Simulation summary

Formula, Symmetry, Case, Theory, Result, experiment
BaTiO3, "C2/m, #12", "(001) surface, slab thickness = 18.1 Å", r²SCAN+D3(BJ)-ATM, electron affinity 2.80 eV, BaTiO3 (P4mm): electron affinity = 3.82 eV
NiAl12, Im-3, "(001) surface, 3.7 Å film", LDA, work function 4.10 eV, -
Rb2NaIrBr6, "P-3m1, #164", -, vdW-DF, orientationally averaged effective hole mass (harmonic average) 2.868 m_e, -
Sc4Au3Ge, R-3m, "neutral Au vacancy (next to 3 Au, 3 Ge and 8 Sc), 32-atom cell, from the pure elements", PBEsol, E_f 1.66 eV, -